When Rh(111): cyclo[CH2CH2CH2CH2CH2CH2CHCH]* → cyclo[CH2CH2CH2CHCH2CH2CHCH]* + H* is calculated with harmonic transition-state theory on rev-vdW-DF2 (remark: this method missed its lab check on barriers), the log10 of the forward rate constant in s⁻¹ (200 °C) is 5.4, the log10 of the forward rate constant in s⁻¹ (300 °C) is 6.6, the log10 of the forward rate constant in s⁻¹ (400 °C) is 7.5, the log10 of the backward rate constant in s⁻¹ (300 °C, per site at unit coverages) is 7.5 and the log10 of the reaction probability per collision from the gas (300 °C) is 0.0.
When the reaction C5H7O2* + H* → Hacac at a full inhibitor layer of acetylacetone (enol) (bound by Hacac + OH* → C5H7O2* + H2O; 2.0 per nm²) on a-TiO2 slab with 4.1 surface OH per nm² (1.46 nm² periodic slab model) is calculated with transition-state theory on ωB97M-V//r2SCAN+rVV10 (remark: r2SCAN+rVV10 missed its lab check on layers' densities and losses; a higher saddle may lie on the way; one patch of a glass that a learned potential made), the Arrhenius activation energy of the forward reaction (250 °C) is 0.39 eV, the log10 of the rate constant of the forward reaction in s⁻¹ (250 °C) is 9.2 and the log10 of the reverse rate constant in s⁻¹ (250 °C) is 11.7.
When polar o-HfO2 co-doped on the cation sublattice with Ca (6.25%) and Mo (6.25%) (cell and ions relaxed to zero stress, single Hf28Ca2Mo2O64 SQS cell, single-domain state, 1 along the long axis, 3 along P measured from the fluorite phase) is calculated with r2SCAN+rVV10 (remark: not checked against measurements), the piezoelectric constant d33 is -2.3 pm/V, the piezoelectric constant d31 is -4.8 pm/V, the piezoelectric constant d32 is -2.0 pm/V, the piezoelectric constant d15 is -3.2 pm/V, the piezoelectric constant d24 is 8.0 pm/V and the piezoelectric constant d33,f of a clamped film (along c) is -4.25 pm/V.
When a single Mo adatom on Mo(110) under 1.5% biaxial tensile strain is calculated with RPBE (remark: the same calculation in r2SCAN+rVV10 missed its lab check on metal adatoms), the adsorption energy from the free atom (negative if bound) is -4.726 eV.
When loss of one I atom from adsorbed TiI4 to the surface, forming TiI3* and I*, on Si-terminated TiSi2 (C54) (111) is calculated with rev-vdW-DF2 (remark: this method puts whole depositions too far uphill), the reaction energy (each species adsorbed separately) is -0.67 eV.
When V_Al-V_Ca divacancy in Al4Ca in I4/mmm is calculated with r2SCAN + transition-state theory with r2SCAN vibrations (remark: this method missed its lab check on diffusion in compounds; a lower path may exist; an unusually small prefactor, for which the harmonic approximation is untested), the log10 of the defect's own diffusion coefficient in cm²/s at 300 °C (in the basal plane) is -16.7.
We ran r²SCAN on Au2TiAl in Fm-3m (remark: the lattice has imaginary phonons at 295 K in one or more functionals) and found that its lattice constant a is 6.4121 Å.
We ran r²SCAN on a single Ir vacancy on Si-terminated IrSi(011) (MnP type) (unreconstructed surface, lowest-energy termination) (remark: not checked against measurements; the perfect crystal would probably distort at 0 K; the crystal distorts easily, so it may depend on the cell; may not be converged with the cell's size) and found that its effective formation energy (against the bulk, stoichiometric crystal at 300 °C) is 1.63 eV.
When an O atom (bonded to 2 In and 2 Zn at 1.90 to 2.17 Å) in low-density a-InGaZnO4 (ρ = 5.24 g/cm³) (sample 6, generated by quenching, no defect introduced) is calculated with HSE06 on r2SCAN geometries (remark: such values missed their lab check; a learned potential made the glass), the quadrupole coupling C_Q of ¹⁷O is 2.12 MHz.
We ran HSE06 ΔSCF on r2SCAN+rVV10 geometries on a C atom (in CH3; bonded to 3 H, and to O of the surface) of reacted CH2 (turned into CH3 (with H from the slab, on O)) on amorphous Al2O3 surface with OH at an areal density of 7.2 nm⁻² (θ = 0.90 nm⁻²) (remark: not checked against measurements; one small patch, and a learned potential made the glass; the surface is metastable, as it has a lower form; other products may be lower) and found that its core-level C 1s binding-energy shift (relative to C bonded to 4 H in gaseous CH4) is 0.91 eV.
We ran HSE on an O vacancy near the interface of a Hf0.5Zr0.5O2 and SiO2 bilayer on Si(001), Hf0.5Zr0.5O2 outermost (0.4 Å into the amorphous SiO2 from interface 3, the second interface of SiO2 with Hf0.5Zr0.5O2, at a site bonded to 1 Hf + 1 Si + 1 Zr) (remark: one site in one model) and found that its net spin moment (charge state 0) is 0.00 μB and its shortest distance across the vacancy, Si-Zr (charge state 0) is 2.93 Å.
We ran PBE0-D3(BJ)//ωB97X-D3(BJ) on the gas-phase reaction Hf(CH3)2Cp2 + SiH3NHSiH3 → Hf(N(SiH3)2)(CH3)2Cp + CpH (second reactant: a molecular model of an imide bridge; surface modeled: silicon nitride) (remark: not checked against measurements) and found that its activation enthalpy at 298 K (from separated reactants, singlet path) is 113.1 kJ/mol.
We ran r2SCAN+rVV10 on an N atom (in F2N; bonded to 2 F, and to Ge of the surface) of reacted NF3 (split into F2N (on Ge) and F (on Si)) on Si0.5Ge0.5(100)-(2×1), with one H on each dimer atom (coverage 0.82 per nm²) (remark: one random arrangement of the alloy; other products may be lower) and found that its shortest bond length N-F is 1.42 Å, its longest bond length N-F is 1.43 Å, its bond length N-Ge (to the surface) is 1.98 Å and its height above the adsorbate-free surface's top heavy atom is 1.9 Å.
We ran r2SCAN-D4/SMD//B3LYP-D4 on Si-C cleavage by OH⁻(aq) in Si(CH2SiH3)F2-CH2SiH3 (cluster model for SiC or SiCO) (3 added explicit waters, c(etchant) = 1 mol/L, along the associative path) (remark: this method missed its lab check) and found that its Gibbs energy barrier at 25 °C (largest rise from the reactants or any minimum reached first) is 113.5 kJ/mol and its log10 of the Eyring rate per bond in s⁻¹ (25 °C, 1 mol/L of etchant) is -7.1.
We ran RPBE-D3//r2SCAN+rVV10 on O3 on the clean bixbyite Y2O3(111) surface (associative (non-dissociative) adsorption at 0.52 nm⁻²) (remark: its spin isn't that in which it was relaxed; the gap nearly closes, so it's sensitive to the cell and method) and found that its adsorption energy (negative if bound) is -1.29 eV.
We ran r2SCAN-D4//ωB97X-D3(BJ) on the gas-phase DEA channel HfF3(NH2) + e⁻ → HfF3⁻ + NH2 (remark: not checked against measurements) and found that its thermochemical threshold energy at 0 K is 3.44 eV.
When *CH3CH(CH3)O → *CH3CHCH3 + *O on Al3Ti(110) (Al-terminated) is calculated with r2SCAN+rVV10//rev-vdW-DF2 (remark: the same calculation in rev-vdW-DF2 missed its lab check; the barrier may be too low, as DFT didn't follow the whole path), the activation barrier from the adsorbed reactant is 0.82 eV.
We ran HSE on a Si dangling bond (backed by one Ge, one O and one Si) near the interface of SiO2 on Si0.5Ge0.5(001) strained to Si (0.7 Å into the Si0.5Ge0.5 from interface 2, total charge +1, reaction: Si-H → bare Si + H in a nearby bond) (remark: one path at one site in one model; the products have a lower arrangement; this method missed its lab check) and found that its reverse barrier is 0.22 eV.
When phenol adsorbed on β-Si3N4(0001) with 6.0 NH2 and 6.0 NH per nm² (coverage 0.67 per nm², intact) is calculated with r2SCAN+rVV10, the deformation energy of the surface is 0.19 eV, the deformation energy of the adsorbate is 0.07 eV, the interaction energy of the deformed adsorbate and surface is -1.04 eV and the nonlocal dispersion term of the adsorption energy is -0.31 eV.
When an adlayer of atomic N on Al-terminated γ-TiAl(110) (1.37 nm² cell) is calculated with r2SCAN+rVV10//rev-vdW-DF2 (remark: not checked against measurements; the surface itself rearranges; lies above a mixture of thinner and denser layers in rev-vdW-DF2; may be far too high, as forms that rebuild the surface were set aside; the slab's lower magnetic state isn't used), the mean formation energy per adsorbate (11.0 per nm², against N2(g)) is -1.82 eV, the mean formation energy per adsorbate (11.7 per nm², against N2(g)) is -1.84 eV and the mean formation energy per adsorbate (13.9 per nm², against N2(g)) is -1.88 eV.
We ran LAK on LuPd2Sn in Fm-3m (r2SCAN structure) and found that its product ρλ of resistivity and mean free path (constant mean free path) is 13.8 ×10⁻¹⁶ Ω m².
We ran optB88-vdW//rev-vdW-DF2 on MoOBr3 adsorbed on tetragonal MoSi2(110) with mixed Mo/Si termination (remark: the same calculation in rev-vdW-DF2 missed its lab check) and found that its adsorption energy (negative if bound) is -4.89 eV and its formation energy (against Mo(s), HBr(g), H2O(g) and H2(g)) is -5.92 eV.
We ran RPBE on r2SCAN+rVV10 geometries on Ta adatom on a free-standing 1T-ZrS2 monolayer with a nearest-neighbour S divacancy across the layer, one vacancy in the top and one in the bottom face (remark: the same calculation in r2SCAN+rVV10 missed its lab check; includes a lasting relaxation of the sheet; the empty opening is metastable) and found that its energy relative to the free atom (at the transition state for passing through) is -4.34 eV and its energy relative to an adatom on the pristine sheet (at the transition state for passing through) is 0.99 eV.
We ran ωB97X-D3(BJ) on the MoOCl3 + SiH2I2 → MoOCl2I + SiH2ClI ligand-exchange transition state in the gas phase (doublet PES) and found that its magnitude of the imaginary frequency is 92 cm-1, its total Hirshfeld charge on the first reactant's atoms is -0.07 e and its net spin population on the first reactant's atoms is 0.97.
When the third transition state in the aqueous cleavage of the Si-H bond of SiHF2-H by HF2⁻ (3 further explicit waters, etchant at 1 mol/L, associative path; at this point: Si-H breaks and H transfer) is calculated with ωB97M-V/SMD//B3LYP-D4, the Si-H Wiberg bond order (bond to the leaving group) is 0.37, the intrinsic atomic orbital charge on the central Si is 1.66 e and the intrinsic atomic orbital charge on the leaving H is -0.25 e.
We ran ωB97M(2)//PBE0-D3(BJ) on the gas-phase reaction PhEt → cyclo[C(CHCH3)CHCHCHCHCH] + H (PhEt: ethylbenzene) (remark: not checked against measurements) and found that its reaction enthalpy at 298 K is 370.4 kJ/mol.
When beryllium-doped wurtzite Zn0.67Mg0.33O (16.7% of cation sites) (zero pressure, one Zn24Mg16Be8O48 SQS, single-domain state) is calculated with r²SCAN (remark: the same calculation in r2SCAN+rVV10 missed its lab check), the piezoelectric constant d33 is 12.3 pm/V, the piezoelectric constant d31 is -5.6 pm/V, the piezoelectric constant d15 is -7.9 pm/V and the piezoelectric constant d33,f of a clamped film (along c) is 6.52 pm/V.
When a C atom (in C2H5Al; bonded to 2 H, C and Al) of the adsorbed product of the step O-H* + O-AlEt2* → (O)2AlEt* + C2H6 (earlier: AlEt3 monomer binds at O-H and loses Et as C2H6) on amorphous SiO2 surface with OH at an areal density of 4.1 nm⁻² (θ = 0.69 nm⁻²) is calculated with HSE06 ΔSCF on r2SCAN+rVV10 geometries (remark: not checked against measurements; one small patch, and a learned potential made the glass; the surface is metastable, as it has a lower form; the product may have lower forms), the core-level C 1s binding-energy shift (relative to C bonded to 2 H, C and Al in gaseous AlEt3) is 0.76 eV.
We ran r²SCAN on polar orthorhombic (Pca21) ZrO2 with Be on 3.12% of the cation sites and compensating vacancies on 1.56% of the O sites ((111) film at +2% biaxial strain, one quasi-random Zr31BeO63 cell) (remark: not checked against measurements; the polar phase is strongly distorted) and found that its lattice constant a is 5.329 Å, its lattice constant b is 5.132 Å and its lattice constant c is 5.111 Å.
We ran HISS on substitutional N on an O site with added H near the amorphous Al2O3/amorphous InGaZnO4 interface (at a depth of 2.5 Å in amorphous InGaZnO4 from interface 1) (remark: one site in one model; the passivant doesn't stay bonded at the defect; includes a wider rearrangement of the stack; the same calculation in HSE06 missed its lab check) and found that its transition level above valence band of amorphous InGaZnO4 (+4/0) is 2.17 eV.
When Sc on Si's site in Si2ON2 in Cmc21 is calculated with HSE, the distance from the Sc atom to its nearest neighbour, O (charge +1) is 1.85 Å, the displacement of the Sc atom from the lattice site (charge +1) is 0.39 Å, the distance from the Sc atom to its nearest neighbour, O (charge 0) is 1.87 Å, the displacement of the Sc atom from the lattice site (charge 0) is 0.42 Å, the distance from the Sc atom to its nearest neighbour, O (charge -1) is 1.89 Å and the displacement of the Sc atom from the lattice site (charge -1) is 0.22 Å.
When gaseous NiCl2(C2H4) (name: dichloro(ethylene)nickel) is calculated with CCSD(T)//ωB97X-D3(BJ) (remark: not checked against measurements; spin-contaminated), the adiabatic ionization energy (the cation is rearranged) is 9.27 eV.